Calculated properties

* N on O's site in amorphous InGaZnO4 (cooled at 270 K/ps), at an O site originally bonded to Zn at 1.89 Å, Zn at 1.95 Å, Zn at 2.10 Å, In at 2.17 Å, Fermi level at the conduction band minimum, against ½N2 and ½O2: r2SCAN meta-GGA (remark: a learned potential made the glass; not checked against measurements, and a related check on crystals missed; a single hole may be bound too weakly; one site in one model) E_form, charge state 0 4.41 eV
* Ru(0001) (clean surface), RuO4 adsorbed on a full inhibitor layer of HCOOH (bound by HCOOH → CHO2* + ½ H2; 7.6 per nm²), simulation cell cross-section 1.57 nm²: optB88-vdW//r2SCAN+rVV10 (remark: not checked against measurements) ΔE_ads for the molecularly adsorbed state (negative = stable) -1.23 eV
* the aqueous conversion of [Cd(C3H4N2)(H2O)5]²⁺ (octahedral, singlet, ligand bound by 1 ring N, protonated at ring N) to [Cd(C3H4N2)(H2O)6]²⁺ (pentagonal bipyramidal, singlet, ligand bound by 1 ring N, protonated at ring N), balanced by liquid water; ligand, in any protonation state: pyrazole: PBE0-D3(BJ)/SMD//B3LYP-D4 with no outer waters (remark: not checked against measurements) standard ΔG at 25 °C 11.5 kJ mol⁻¹
* F⁻ production by DEA to gas-phase CF2BrI with CFBrI as the neutral fragment: r2SCAN-D4//ωB97X-D3(BJ) (remark: not checked against measurements) thermodynamic threshold energy at 0 K 1.36 eV